{"compound": "WSi2", "space_group": "I4/mmm", "system": "rhodium diffusion via vacancies, occupying the W lattice site, associated with a missing W atom", "method": "r2SCAN meta-GGA", "Q_Bader(Rh), lowest-energy state [e]": -0.75, "μ(Rh) in the lowest-energy state [Bohr magnetons]": 0, "ground-state relaxation volume [Å3]": -3.3, "minimum Rh-Si distance in the ground state [angstrom]": 2.55, "minimum Rh-W distance in the ground state [angstrom]": 3.15}
{"compound": "TiTaN2", "space_group": "I4_1/amd", "system": "diffusion of interstitial rhodium, chemically ordered alloy", "method": "r2SCAN meta-GGA", "Q_Bader(Rh), lowest-energy state [e]": -0.18, "μ(Rh) in the lowest-energy state [Bohr magnetons]": 0, "ground-state relaxation volume [Å3]": 24.2, "minimum Rh-N distance in the ground state [angstrom]": 1.98, "minimum Rh-Ti distance in the ground state [angstrom]": 2.19}
{"compound": "NbC", "space_group": "Fm-3m", "system": "Rh migration by the vacancy mechanism, on Nb's site, paired with a vacancy of Nb", "method": "r2SCAN meta-GGA", "Q_Bader(Rh), lowest-energy state [e]": 0.56, "μ(Rh) in the lowest-energy state [Bohr magnetons]": 0, "ground-state relaxation volume [Å3]": -4.5, "minimum Rh-C distance in the ground state [angstrom]": 2.17}